DFT results

DFT (r2SCAN) gives MgPtTi [P-3m1, #164] a Ti-site V_zz of 2.18 ×10²¹ V/m², an EFG asymmetry parameter η at the Ti site of 0.00, an abs(C_Q) for Ti of 13.0 MHz and a highest zero-field quadrupole resonance frequency of the Ti nuclei of 2.79 MHz.